Simulation summary

monoclinic RbCsHOCl (010) (Cm, monoclinic), 10.8 Å thick layer; N12; calculated direct band gap: 1.633 eV
trigonal In2Cu2AgNi (P3m1, trigonal); DFT (r2SCAN); electronic density of states near the Fermi level (within about 0.4 eV): 0.338 states/eV per atom
monoclinic Ti3C2O (C2/m, monoclinic); DFT (r2SCAN); minimum interatomic distance: 2.092 Å
Mg5Pd4In4 (P-1); DFT (r2SCAN); unit-cell edge length a: 3.456 Å; b: 8.791 Å; cell length c: 8.791 Å